Computed values

Q: What does PBEsol give for LaO₄Sr (Cm) ((100) plane strained biaxially by +2.25%, remaining dimensions unchanged)?
A: The ΔE vs. the undeformed cell is 7.392 meV/atom and the average in-plane stress (tensile positive) is 3.102 GPa.

Q: What does BEEF-vdW give for rhombohedral barium metatitanate (R3m) (uniaxially strained by +1.5% along [112̄0])?
A: The ΔE vs. the undeformed cell is 0.425 meV/atom and the uniaxial stress (tension positive) is 0.627 GPa.

Task: estimate the PBEsol result for ordered Al₀.₅Ga₀.₅N (R3m) (+0.8% biaxial strain parallel to (0001)).
Answer: ΔE vs. the undeformed cell 1.991 meV/atom and average in-plane stress (tensile positive) 3.602 GPa

Task: estimate the MACE-MPA-0 (machine-learned potential) result for zircon-type bismuth vanadium tetraoxide (uniaxially strained by -0.8% along [100]).
Answer: ΔE vs. the undeformed cell 0.492 meV/atom and uniaxial stress (tension positive) -1.339 GPa

Task: estimate the r2SCAN result for rocksaline MgMoN₂ (uniaxially strained by +1% along [0001]).
Answer: ΔE vs. the undeformed cell 1.541 meV/atom and uniaxial stress (tension positive) 5.283 GPa

Task: estimate the LDA result for AsBSi₂ (I4̄2d) ((100) plane strained biaxially by +1%, remaining dimensions unchanged).
Answer: ΔE vs. the undeformed cell 2.597 meV/atom and average in-plane stress (tensile positive) 2.635 GPa

Q: What does r2SCAN give for SrZrO3 (Pnma) (+1% biaxial strain in the (001) plane)?
A: The ΔE vs. the undeformed cell is 2.424 meV/atom and the average in-plane stress (tensile positive) is 2.768 GPa.

Q: What does rVV10 give for SnMgSe2 (P63mc) (+1.6% uniaxial strain along [1-100], other dimensions held)?
A: The ΔE vs. the undeformed cell is 1.183 meV/atom and the uniaxial stress (tension positive) is 0.802 GPa.

Task: estimate the r²SCAN+D3(BJ)-ATM+SOC result for Ir₃Li₃Si₂SnTi₃ (Imm2) ((100) plane strained biaxially by +2.25%, remaining dimensions unchanged).
Answer: ΔE vs. the undeformed cell 17.37 meV/atom and average in-plane stress (tensile positive) 8.454 GPa

Q: What does r2SCAN give for silver aluminum ditelluride (Pmn2₁) (-0.8% biaxial strain parallel to (100))?
A: The ΔE vs. the undeformed cell is 0.874 meV/atom and the average in-plane stress (tensile positive) is -0.567 GPa.

Task: estimate the r²SCAN+D3(BJ) result for ordered Si₀.₅Ge₀.₅Cl₂ (Pmn2₁) (+3% biaxial strain parallel to (100)).
Answer: ΔE vs. the undeformed cell 2.342 meV/atom and average in-plane stress (tensile positive) 0.405 GPa

Q: What does r2SCAN give for M-yttrium orthotantalate (C2/c) (uniaxially strained by +3% along [100])?
A: The ΔE vs. the undeformed cell is 5.546 meV/atom and the uniaxial stress (tension positive) is 4.272 GPa.

Q: What does r2SCAN give for alpha-BaHfO₈P₂ (uniaxially strained by -1.5% along [001])?
A: The ΔE vs. the undeformed cell is 1.001 meV/atom and the uniaxial stress (tension positive) is -1.417 GPa.

Task: estimate the PBEsol result for KB3S5 (P1) (+1.2% uniaxial strain along [010]).
Answer: ΔE vs. the undeformed cell 1.135 meV/atom and uniaxial stress (tension positive) 1.496 GPa

Task: estimate the MACE-MPA-0 (machine-learned potential) result for As₂La₂O₂PdZn (P4̄m2) (+1.6% [100] uniaxial strain, lateral dimensions fixed).
Answer: ΔE vs. the undeformed cell 2.110 meV/atom and uniaxial stress (tension positive) 2.279 GPa

Task: estimate the r2SCAN result for Mg2Zn3STe4 (R3m) (+1% biaxial strain in the (11-20) plane).
Answer: ΔE vs. the undeformed cell 1.605 meV/atom and average in-plane stress (tensile positive) 0.900 GPa

Task: estimate the CHGNet 0.3.0 (machine-learned potential) result for wurtzite ZnO (P63mc) (+5.4% shear strain between [1-100] and [11-20]).
Answer: ΔE vs. the undeformed cell 3.659 meV/atom and shear stress component 1.812 GPa

Q: What does rev-vdW-DF2 give for F₈SrY₂ (C2/m) (uniaxially strained by -1% along [001])?
A: The ΔE vs. the undeformed cell is 0.569 meV/atom and the uniaxial stress (tension positive) is -1.350 GPa.

Task: estimate the AM05 result for Al₃InPSb₃ (R3m) (uniaxially strained by -3% along [112̄0]).
Answer: ΔE vs. the undeformed cell 6.695 meV/atom and uniaxial stress (tension positive) -2.535 GPa

Q: What does r²SCAN+D3(BJ)-ATM give for Ba₂CuFO₂ (R3̄m) (+2% biaxial strain parallel to (0001))?
A: The ΔE vs. the undeformed cell is 3.152 meV/atom and the average in-plane stress (tensile positive) is 1.124 GPa.

Task: estimate the r2SCAN result for CdPb₂Se₄Sn (R3m) (uniaxially strained by +1.6% along [0001]).
Answer: ΔE vs. the undeformed cell 1.099 meV/atom and uniaxial stress (tension positive) 0.837 GPa

Q: What does SevenNet-l3i5+D3(BJ) (machine-learned potential) give for KSnFI2 (P21/m) (+1.5% biaxial strain in the (001) plane) (remark: doubtful: it relaxed to a cell whose proportions differ from the given one's by over 8%)?
A: The ΔE vs. the undeformed cell is 0.799 meV/atom and the average in-plane stress (tensile positive) is 0.259 GPa.

Q: What does PET-OMat-S (machine-learned potential) give for zinc-blende magnesium telluride (shear strain of +6.75% between the [001] and [110] directions)?
A: The ΔE vs. the undeformed cell is 7.717 meV/atom and the shear stress component is 1.151 GPa.

Q: What does GFN1-xTB (tight binding) give for ordered Si₀.₅Sn₀.₅ (Imm2) (-4.5% [001] uniaxial strain, lateral dimensions fixed)?
A: The ΔE vs. the undeformed cell is 15.63 meV/atom and the uniaxial stress (tension positive) is -3.910 GPa.

Q: What does PBEsol give for Al₂As₂GaInSb₂ (Pm) (+0.75% biaxial strain parallel to (010))?
A: The ΔE vs. the undeformed cell is 1.069 meV/atom and the average in-plane stress (tensile positive) is 0.809 GPa.

Task: estimate the mBEEF result for ZnCN2 (R-3m) (-2.4% biaxial strain in the (11-20) plane, other dimensions held).
Answer: ΔE vs. the undeformed cell 10.83 meV/atom and average in-plane stress (tensile positive) -9.381 GPa

Task: estimate the vdW-DF3-opt2 result for Ca2AuO2Br (R-3m) (-4.5% biaxial strain in the (0001) plane).
Answer: ΔE vs. the undeformed cell 33.27 meV/atom and average in-plane stress (tensile positive) -6.226 GPa

Task: estimate the CAM-B3LYP result for BaCaF2 (R-3m) (-0.8% uniaxial strain along [11-20]).
Answer: ΔE vs. the undeformed cell 0.431 meV/atom and uniaxial stress (tension positive) -0.378 GPa

Task: estimate the r2SCAN result for GaBAs2 (R3m) (-0.5% biaxial strain in the (10-10) plane).
Answer: ΔE vs. the undeformed cell 0.639 meV/atom and average in-plane stress (tensile positive) -1.141 GPa

Q: What does r2SCAN give for ordered Sn₀.₅Ge₀.₁₂₅Si₀.₃₇₅ (R3m) (shear strain of +2.25% between the [11̄00] and [0001] directions)?
A: The ΔE vs. the undeformed cell is 1.252 meV/atom and the shear stress component is 0.663 GPa.

Task: estimate the Stillinger-Weber (force field) result for Hg3SSe2 (P3m1) (-0.8% uniaxial strain along [11-20]).
Answer: ΔE vs. the undeformed cell 0.315 meV/atom and uniaxial stress (tension positive) -0.470 GPa

Q: What does PET-OMat-S+D3(BJ) (machine-learned potential) give for BiSSbSeTe (Cm) (+1% biaxial strain parallel to (100))?
A: The ΔE vs. the undeformed cell is 1.124 meV/atom and the average in-plane stress (tensile positive) is 0.620 GPa.